ordered WAs<sub>2</sub>Te<sub>1.5</sub>Se<sub>0.5</sub> in Pm / r²SCAN+rVV10 / shear modulus: 26 GPa / elastic modulus: 63 GPa
Au<sub>2</sub>Ag<sub>8</sub>CaK in Pmmm / PBEsol / shear modulus: 30 GPa / elastic modulus: 79 GPa